First-principles data

With r2SCAN, we obtain for a Be_B center (6-fold site) in α-B (x_Be = 2.08%) a M_tot per cell of 1 Bohr magnetons and a maximum local spin moment of 0.252 Bohr magnetons.

Calculations on a Vac_Pb^0 center in Sr3PbTe4 (space group Pmmm) (supercell of 32 atoms) with BEEF-vdW (remark: doubtful) yield a M_tot per cell of 0.475 Bohr magnetons and a maximum local spin moment of 0.121 Bohr magnetons.

With r²SCAN+rVV10, we obtain for a neutral Rh vacancy in Rb2LiRhH6 (space group P-3m1) (60-atom cell) a M_tot per cell of 3 Bohr magnetons and a maximum local spin moment of 0.339 Bohr magnetons.

With PBEsol, we obtain for an Ag_Sr center in SrSnO3 (space group R-3c) (x_Ag = 25%) a M_tot per cell of 1 Bohr magnetons.

With r²SCAN+rVV10, we obtain for a Vac_Y^0 center in a sheet of YFBr2 (supercell of 36 atoms) a M_tot per cell of 1 Bohr magnetons and a maximum local spin moment of 0.194 Bohr magnetons.

Calculations on Cd substituting for In in InAl2NP2 (space group Imm2) (1 in 5) with r²SCAN+rVV10 (remark: doubtful) yield a M_tot per cell of 0.258 Bohr magnetons and a maximum local spin moment of 0.019 Bohr magnetons.

With r²SCAN-L, we obtain for an Au_Si center in β-Y2Si2O7 (space group C2/m) (on 1 of 6 sublattice sites) a M_tot per cell of 1 Bohr magnetons and a maximum local spin moment of 0.440 Bohr magnetons.

Calculations on a Vac_O^0 center (site 3 of 3) in BaCoS2O8 (space group C2/m) (supercell of 36 atoms) with r2SCAN yield a M_tot per cell of 9 Bohr magnetons and a maximum local spin moment of 2.664 Bohr magnetons.

With PBEsol, we obtain for a Mn_Be center in orthorhombic BeSiN2 (on 1 of 8 sublattice sites) a M_tot per cell of 5 Bohr magnetons and a maximum local spin moment of 3.751 Bohr magnetons.

Calculations on a Nb_Ga center in Ga2Te5 (space group I4/m) (x_Nb = 6.25%) with r2SCAN yield a M_tot per cell of 2 Bohr magnetons and a maximum local spin moment of 1.440 Bohr magnetons.

With PBEsol, we obtain for a Ga_B center in tusionite (MnB2SnO6) (on 1 of 8 sublattice sites) a M_tot per cell of 20 Bohr magnetons and a maximum local spin moment of 4.359 Bohr magnetons.

Calculations on a Vac_Mg^0 center in RbMgCl3 (space group P6_3/mmc) (supercell of 40 atoms) with r2SCAN yield a M_tot per cell of 1.901 Bohr magnetons and a maximum local spin moment of 0.272 Bohr magnetons.

Calculations on Si substituting for B in Al2BAs3 (space group I-4m2) (1 in 5) with PBEsol (remark: doubtful) yield a M_tot per cell of 0.251 Bohr magnetons and a maximum local spin moment of 0.027 Bohr magnetons.

Calculations on an Al_C center in K2PtC6N6 (space group P-31m) (on 1 of 18 sublattice sites) with r²SCAN+D3(BJ) yield a M_tot per cell of 1 Bohr magnetons and a maximum local spin moment of 0.675 Bohr magnetons.

With PBEsol, we obtain for a Li_Sn center in stannite-type Cu2ZnSnSe4 (on 1 of 4 sublattice sites) (remark: doubtful: the moment doesn't fit the electron count, so bands are partly filled on this k-mesh) a M_tot per cell of 0.526 Bohr magnetons and a maximum local spin moment of 0.027 Bohr magnetons.

Calculations on a Zn_i^0 center in Cd2Zn4S3Se3 (space group P3m1) (supercell of 48 atoms) with HLE17 (remark: doubtful) yield a M_tot per cell of 0.229 Bohr magnetons and a maximum local spin moment of 0.070 Bohr magnetons.

Calculations on a Vac_Cd^0 center (site 4 of 6) in Cd6SeTe5 (space group P3m1) (supercell of 36 atoms) with MS1 (remark: doubtful: the moment doesn't fit the electron count, so bands are partly filled on this k-mesh) yield a M_tot per cell of 1.31 Bohr magnetons and a maximum local spin moment of 0.166 Bohr magnetons.

With rev-vdW-DF2, we obtain for a Br_S center (site 3 of 3) in InGa7Se5S3 (space group P1) (on 1 of 6 sublattice sites) (remark: doubtful) a M_tot per cell of 0.373 Bohr magnetons and a maximum local spin moment of 0.023 Bohr magnetons.

Calculations on a Vac_Li^0 center (site 2 of 3) in Li5CuO4 (space group C2/m) (supercell of 40 atoms) with PBEsol yield a M_tot per cell of 1 Bohr magnetons and a maximum local spin moment of 0.145 Bohr magnetons.

Calculations on vanadium on the tin site in stannite Cu2HgSnSe4 (space group I-42m) (on 1 of 5 sublattice sites) with r2SCAN yield a M_tot per cell of 1.068 Bohr magnetons and a maximum local spin moment of 1.563 Bohr magnetons.

Calculations on a W_In center in hexagonal InGaO3 (on 1 of 8 sublattice sites) with r2SCAN (remark: doubtful: the moment doesn't fit the electron count, so bands are partly filled on this k-mesh) yield a M_tot per cell of 2.871 Bohr magnetons and a maximum local spin moment of 1.615 Bohr magnetons.

Calculations on a neutral Zn vacancy in ZnTe (space group R-3m) (28-atom cell) with r²SCAN+rVV10 (remark: doubtful: the moment doesn't fit the electron count, so bands are partly filled on this k-mesh) yield a M_tot per cell of 0.743 Bohr magnetons and a maximum local spin moment of 0.073 Bohr magnetons.

With r2SCAN, we obtain for Pd substituting for Mg in geikielite (MgTiO3) (space group R-3) (1 in 8) a M_tot per cell of 2 Bohr magnetons and a maximum local spin moment of 1.284 Bohr magnetons.

With vdW-DF-C09, we obtain for a Mo_Si center in SiC2N4 (space group Pn-3m) (on 1 of 8 sublattice sites) a M_tot per cell of 2 Bohr magnetons and a maximum local spin moment of 1.114 Bohr magnetons.